Computed values

γ-brass Zn₁₁Co₂ was studied in rev-vdW-DF2, where its minimum Co-Zn distance equals 2.514 Å and its nearest-neighbor Zn-Zn distance equals 2.582 Å.